First-principles data

Al4Cr10O21 (R3); HSE06; calculated min. direct gap: 4.79 eV; crystal density: 4.92 g cm⁻³; ΔE vs. competing phases: 12 meV atom⁻¹
Hg3Ga2Sn6I14Br2Cl8 (P-1), (001) surface; r2SCAN+rVV10; semilocal ionisation potential IP = E_vac − E_V: 7.62 eV; depth of the conduction band minimum below the vacuum level in semilocal DFT: 5.57 eV
Dy5Tm3Ir2In2 (F-43m); r2SCAN; formation energy per atom: -0.69 eV atom⁻¹
Ag2As2O7 (Fd-3m); r2SCAN; formation energy per atom: -0.82 eV atom⁻¹
In32As2Te15S31 (Cm), no spin; HSEsol; crystal density: 4.43 g cm⁻³
ZnReO3F3 (Pmn2_1), (010) surface plane; HSE06, as a correction to r2SCAN+rVV10; IP (HSE06): 9.87 eV; depth of the HSE06 conduction band edge below the vacuum level at the most stable surface: 5.05 eV
RuOs2Te6 (Pbca); r2SCAN+rVV10; formation energy per atom: -0.24 eV atom⁻¹
Zr4SnB2N2 (P6_3mc), (10-10) surface plane; PBEsol; surface energy σ: 2.27 J m-2
KNaNi2Rh2AlSi3 (P4mm); r2SCAN+rVV10; incompressibility: 52 GPa
U2V2O9(SeO4)2 (P-1); r2SCAN+rVV10; incompressibility: 24 GPa
ScAl3C3 (P6_3/mmc); r2SCAN+rVV10; modulus of rigidity (G): 152 GPa; elastic modulus (E): 355 GPa
Sm2BeGa2O7 (P-421m), (101) surface; r2SCAN (remark: 4f levels left out); IP: 6.16 eV
TlLaO3 (P6_3cm); derived from HSE06, and from the study of doping limits (r2SCAN, against HSE06's band edges); separation of the n-type and p-type Fermi-level pinning energies: 1.94 eV
Zn29PtTe24S6 (C2); HSEsol; atomic volume: 26.0 Å³/atom
PtSi2 (Fm-3m), (111) surface, slab: large; the study of adsorption in BEEF-vdW (on RPBE's structures); Bayesian error estimate σ for the adsorption energy of hydrogen (BEEF-vdW): 0.14 eV; BEEF-vdW ensemble standard deviation of the CO adsorption energy: 0.13 eV; σ_BEEF-vdW(ΔE_ads(H) − ΔE_ads(CO)): 0.08 eV
Sc3Hf4NbN8 (P4/mmm); r2SCAN; incompressibility: 262 GPa
NaY7C4 (P-6m2); r2SCAN; incompressibility: 46 GPa
CuZr16CN14 (P3m1), no spin; r2SCAN; calculated VBM–CBM gap: 0.00 eV
Lu3Sb5O12 (I-43m); HSE06; calculated min. direct gap: 4.24 eV; calculated energy gap including spin-orbit interaction: 4.20 eV
Co4AlSi3 (R3), (2-1-13) surface; r2SCAN; surface energy σ: 2.36 J m-2
ThHf2N2 (R-3m), (01-18) surface; r2SCAN; surface energy σ: 1.80 J m-2
LiBiS2 (Fdd2); HSE06 with spin-orbit coupling; calculated VBM–CBM gap: 0.18 eV
SrAl12Sb6Se10 (I-43m); HSE06; calculated min. direct gap: 2.16 eV
Sr2CoMnSi2O10 (P2_1); r2SCAN; incompressibility: 97 GPa